First-principles data

Formula; Space group; Case; Theory; Remark; Result
Pb₅SSe₄; I4/m; antimony replacing lead (Sb_Pb) (next to 2 S and 4 Se), 1 in 15; MACE-MPA-0 (machine-learned potential); -; energy of substitution 0.92 eV
Al₄Ga₅InP₆Sb₄; Cm; -; r2SCAN meta-GGA; -; "theoretical density 4.263 g/cm^3; nearest-neighbor distance averaged over all atoms 2.451 Å; cell length a 33.55 Å; unit-cell edge length b 4.093 Å; length of lattice vector c 7.076 Å; lattice parameter β (conventional cell) 94.06 deg"
As₂CaCu₂(112̄0) slab; P3̄m1; 4.0 Å film; HSE06 hybrid DFT; -; computed energy gap 0.00 eV
AuNi₃Sb₈(0001) slab; R3̄; 7.3 Å film; HSE06 hybrid DFT; doubtful: it includes the strain energy of another functional's geometry; surface energy γ 1.13 J/m^2
YNb2Pd9; I4/mmm; neutral Pd vacancy (site 4 of 4), 24-atom cell, from the pure elements; rMS-RPBEl; doubtful: it includes the strain energy of another functional's geometry; ΔEf 2.06 eV
Al₃CoRhRu; P3m1; -; HSE06 hybrid DFT; -; DOS within ~0.4 eV of EF 0.177 states/eV per atom
MoPd₇(100) slab; I4/mmm; 7.8 Å film; r2SCAN meta-GGA; -; DOS within ~0.2 eV of EF 0.869 states/eV per atom
Ba₃Mg₈Sr; R3m; neutral magnesium self-interstitial (Mgᵢ), 48-atom cell; r2SCAN meta-GGA; -; DOS within ~0.4 eV of EF 0.789 states/eV per atom